Calculated properties

Task: estimate the HSE06 result for the nitrogen-vacancy (NV) center in cubic diamond (C) (most stable geometry for each charge state).
Answer: lowest principal value of the elastic dipole (positive if it expands the crystal) (charge +1, Fermi level at the valence band top) -8.2 eV, middle principal value of the elastic dipole (positive if it expands the crystal) (charge +1, Fermi level at the valence band top) -8.2 eV and highest principal value of the elastic dipole (positive if it expands the crystal) (charge +1, Fermi level at the valence band top) 12.8 eV

Q: What does r2SCAN give for a vacant O site complexed with F on the O site in monoclinic ZrO<sub>2</sub> (most stable geometry for each charge state) (remark: the supercell may bias an open shell's anisotropy; not checked against measurements)?
A: The lowest principal value of the elastic dipole (positive if it expands the crystal) (charge 0) is -2.4 eV, the middle principal value of the elastic dipole (positive if it expands the crystal) (charge 0) is -0.3 eV and the highest principal value of the elastic dipole (positive if it expands the crystal) (charge 0) is 4.7 eV.

Q: What does DD-r2SCAN give for a Fe interstitial defect in alpha-GaN (most stable geometry for each charge state) (remark: not checked against measurements)?
A: The lowest principal value of the elastic dipole (positive if it expands the crystal) (charge +3, Fermi level at the valence band top) is 12.3 eV, the middle principal value of the elastic dipole (positive if it expands the crystal) (charge +3, Fermi level at the valence band top) is 22.3 eV and the highest principal value of the elastic dipole (positive if it expands the crystal) (charge +3, Fermi level at the valence band top) is 22.3 eV.

Q: What does HSEsol give for a H interstitial defect complexed with Ga on the Sn site in rutile SnO<sub>2</sub> (P4<sub>2</sub>/mnm) (most stable geometry for each charge state) (remark: the supercell may bias an open shell's anisotropy; not checked against measurements)?
A: The lowest principal value of the elastic dipole (positive if it expands the crystal) (charge +1, Fermi level at the valence band top) is -4.4 eV, the middle principal value of the elastic dipole (positive if it expands the crystal) (charge +1, Fermi level at the valence band top) is -2.8 eV and the highest principal value of the elastic dipole (positive if it expands the crystal) (charge +1, Fermi level at the valence band top) is 0.3 eV.